First-principles data

## amorphous SiO₂/largely crystalline HfO₂ with an oxide layer whose cations are 75% Sm and 25% Ga
r2SCAN with HSE06's opening results
remark: a learned potential made the glass; 4f levels left out
calculated band gap of the slab: 4.967 eV

## amorphous SiO₂/largely crystalline HfO₂ with an oxide layer whose cations are 50% Ga and 50% Lu
r2SCAN with HSE06's opening results
remark: a learned potential made the glass
calculated band gap of the slab: 4.674 eV

## amorphous SiO₂/largely crystalline HfO₂ with an oxide layer whose cations are 75% Pb and 25% Cs
r2SCAN with HSE06's opening results
remark: a learned potential made the glass
calculated band gap of the slab: 3.871 eV

## amorphous SiO2/largely crystalline HfO2 with an oxide layer of 75% Te and 25% Ga
r2SCAN with HSE06's opening results
remark: a learned potential made the glass
calculated band gap of the slab: 4.131 eV

## amorphous SiO₂/largely crystalline HfO₂ with an oxide layer whose cations are 75% La and 25% Ba
r2SCAN with HSE06's opening results
remark: a learned potential made the glass
calculated band gap of the slab: 4.853 eV

## amorphous SiO₂/largely crystalline HfO₂ with an oxide layer whose cations are 50% Lu and 50% Yb
r2SCAN with HSE06's opening results
remark: a learned potential made the glass; 4f levels left out
calculated band gap of the slab: 4.957 eV

## amorphous SiO2/largely crystalline HfO2 with an oxide layer of 75% Ge and 25% B
r2SCAN with HSE06's opening results
remark: a learned potential made the glass
calculated band gap of the slab: 4.771 eV

## amorphous SiO₂/largely crystalline HfO₂ with an oxide layer whose cations are 50% Ho and 50% Tl
r2SCAN with HSE06's opening results
remark: a learned potential made the glass; 4f levels left out
calculated band gap of the slab: 4.222 eV

## amorphous SiO₂/largely crystalline HfO₂ with an oxide layer whose cations are 75% Ga and 25% Ba
r2SCAN with HSE06's opening results
remark: a learned potential made the glass
calculated band gap of the slab: 4.826 eV

## amorphous SiO₂/largely crystalline HfO₂ with an oxide layer whose cations are 75% Dy and 25% Ba
r2SCAN with HSE06's opening results
remark: a learned potential made the glass; 4f levels left out
calculated band gap of the slab: 4.975 eV

## amorphous SiO₂/largely crystalline HfO₂ with an oxide layer whose cations are 75% Sn and 25% Mo
r2SCAN with HSE06's opening results
remark: a learned potential made the glass
calculated band gap of the slab: 3.297 eV

## amorphous SiO₂/largely crystalline HfO₂ with an oxide layer whose cations are 75% Ag and 25% Sr
r2SCAN with HSE06's opening results
remark: a learned potential made the glass
calculated band gap of the slab: 3.285 eV

## amorphous SiO₂/largely crystalline HfO₂ with an oxide layer whose cations are 75% Ac and 25% Sr
r2SCAN with HSE06's opening results
remark: a learned potential made the glass
calculated band gap of the slab: 4.738 eV

## amorphous SiO₂/largely crystalline HfO₂ with an oxide layer whose cations are 75% Ga and 25% Be
r2SCAN with HSE06's opening results
remark: a learned potential made the glass
calculated band gap of the slab: 4.842 eV

## amorphous SiO₂/largely crystalline HfO₂ with an oxide layer whose cations are 75% Mg and 25% Sc
r2SCAN with HSE06's opening results
remark: a learned potential made the glass
calculated band gap of the slab: 4.913 eV

## amorphous SiO₂/largely crystalline HfO₂ with an oxide layer whose cations are 50% Tl and 50% Y
r2SCAN with HSE06's opening results
remark: a learned potential made the glass
calculated band gap of the slab: 4.160 eV

## amorphous SiO2/largely crystalline HfO2 with an oxide layer of 50% Dy and 50% Zr, at 10.9×10¹⁴ cations/cm²
r2SCAN with HSE06's opening results
remark: a learned potential made the glass; this method failed its lab check; 4f levels left out
calculated band gap of the slab: 5.016 eV

## amorphous SiO₂/largely crystalline HfO₂ with an oxide layer whose cations are 75% Sn and 25% Tc
r2SCAN with HSE06's opening results
remark: a learned potential made the glass
calculated band gap of the slab: 2.282 eV

## amorphous SiO₂/largely crystalline HfO₂ with an oxide layer whose cations are 75% Zr and 25% Ce
r2SCAN with HSE06's opening results
remark: a learned potential made the glass
calculated band gap of the slab: 2.885 eV

## amorphous SiO₂/largely crystalline HfO₂ with an oxide layer whose cations are 75% Ti and 25% Ho
r2SCAN with HSE06's opening results
remark: a learned potential made the glass; 4f levels left out
calculated band gap of the slab: 4.268 eV

## amorphous SiO2/largely crystalline HfO2 with an oxide layer of 75% Pb and 25% Th
r2SCAN with HSE06's opening results
remark: a learned potential made the glass
calculated band gap of the slab: 4.058 eV

## amorphous SiO₂/largely crystalline HfO₂ with an oxide layer whose cations are 75% Pb and 25% Sc
r2SCAN with HSE06's opening results
remark: a learned potential made the glass
calculated band gap of the slab: 4.092 eV

## amorphous SiO₂/largely crystalline HfO₂ with a layer of Th oxide at 3.6×10¹⁴ cations/cm²
r2SCAN with HSE06's opening results
remark: a learned potential made the glass; this method failed its lab check
calculated band gap of the slab: 5.046 eV

## amorphous SiO₂/largely crystalline HfO₂ with an oxide layer whose cations are 75% In and 25% Mg
r2SCAN with HSE06's opening results
remark: a learned potential made the glass
calculated band gap of the slab: 3.983 eV

## amorphous SiO₂/predominantly crystalline HfO₂ with an oxide layer of 50% aluminum and 50% tantalum at 10.9×10¹⁴ cations/cm²
r2SCAN with HSE06's opening results
remark: a learned potential made the glass; this method failed its lab check
calculated band gap of the slab: 4.737 eV

## amorphous SiO₂/largely crystalline HfO₂ with an oxide layer whose cations are 50% Ba and 50% Te
r2SCAN with HSE06's opening results
remark: a learned potential made the glass
calculated band gap of the slab: 4.221 eV

## amorphous SiO₂/largely crystalline HfO₂ with a layer of Li oxide at 3.6×10¹⁴ cations/cm²
r2SCAN with HSE06's opening results
remark: a learned potential made the glass; this method failed its lab check
calculated band gap of the slab: 4.951 eV

## amorphous SiO2/largely crystalline HfO2 with an oxide layer of 50% Ag and 50% Lu, at 10.9×10¹⁴ cations/cm²
r2SCAN with HSE06's opening results
remark: a learned potential made the glass; this method failed its lab check
calculated band gap of the slab: 3.331 eV

## amorphous SiO₂/predominantly crystalline HfO₂ with an oxide layer of 50% promethium and 50% zirconium at 3.6×10¹⁴ cations/cm²
r2SCAN with HSE06's opening results
remark: a learned potential made the glass; this method failed its lab check; 4f levels left out
calculated band gap of the slab: 5.059 eV

## amorphous SiO₂/largely crystalline HfO₂ with an oxide layer whose cations are 50% Li and 50% P
r2SCAN with HSE06's opening results
remark: a learned potential made the glass
calculated band gap of the slab: 4.846 eV

## amorphous SiO2/largely crystalline HfO2 with an oxide layer of 75% P and 25% Nb
r2SCAN with HSE06's opening results
remark: a learned potential made the glass
calculated band gap of the slab: 4.174 eV

## amorphous SiO₂/predominantly crystalline HfO₂ with an oxide layer of 50% praseodymium and 50% titanium at 3.6×10¹⁴ cations/cm²
r2SCAN with HSE06's opening results
remark: a learned potential made the glass; this method failed its lab check; 4f levels left out
calculated band gap of the slab: 4.618 eV